Computed values

crystal	symmetry	system	functional	remark	mean atomic volume [A^3/atom]
potassium lead bromide (K₂PbBr₄)	C2/m	-	HSE06	-	37.3
In₂Ge₂S₇	Fd3̄m	at 8 GPa	PBEsol	-	18.7
Co₅AlCu intermetallic	I4mm	biaxial ε∥ = -0.8%, (001) plane	HSE06	doubtful	11.9
SnSHCl	R3m	-	r2SCAN+D3(BJ)	-	17.7